Benchmark for PbLu2Se4 (Pnma)

Density
- calculated, DFT-HSE06: 7.68 g/cm³
- calculated, r²SCAN+rVV10: 7.88 g/cm³
- calculated, DFT-r2SCAN: 7.74 g/cm³
- lab: 7.8206 g/cm³ (orthorhombic, calculated from X-ray cell)